Computed values

## monoclinic HfO2 [P21/c], Mg on Hf's site next to S on O's site
hybrid DFT (HSE06) results
net spin moment at charge +2: 0 μ_B
net spin moment at charge 0: 0 μ_B
net spin moment at charge -2: 0 μ_B